DFT results

BaTiO3 perovskite, 2 Ba replaced by K and 2 Ti replaced by Nb, 8 formula units, one quasi-random cell, stress-free, space group Cm, pseudocubic axes a ≤ b ≤ c, single domain at 0 K and fixed strain; DFT (PBEsol) (remark: the same calculation in r2SCAN+rVV10 missed its lab check; the cell is polar, so this may be a frozen ferroelectric's response); smallest principal component of the static permittivity tensor: 39.8; intermediate principal static dielectric constant: 112; maximum principal static relative permittivity: 153
rutile-type TiO2 with 2 In and 1 Mo substituted on the Ti sublattice per 16-formula-unit cell, lowest arrangement found, stress-free, space group P1, the ideal rutile cell's axes a ≤ b, single domain at 0 K and fixed strain; DFT (PBEsol) (remark: the same calculation in r2SCAN+rVV10 missed its lab check; the rutile cell can't hold a distortion that may lower it; undoped rutile TiO2 comes out much too soft); smallest principal component of the static permittivity tensor: 50.7; intermediate principal static dielectric constant: 122; maximum principal static relative permittivity: 221